DFT results

3C-SiC (F-43m) containing 1.5×10²¹ cm⁻³ of substitutional Ga_C (3.12% of the C sublattice), without spin-orbit coupling, periodic arrangement of neutral dopant atoms, undoped bulk r2SCAN cell dimensions by HSE06 on r2SCAN geometries (remark: not checked against measurements) → band velocity relative to the undoped band's (corrected for the array's band folding, valence band, at the level that one hole per dopant would reach) 0.95, retained spectral weight of the unfolded valence band at the energy corresponding to one hole per dopant 64 %, share of the band on Ga (valence band, at the level that one hole per dopant would reach) 1.2 %, share of the band on the replaced atom before doping (valence band, at the level that one hole per dopant would reach) 2.3 %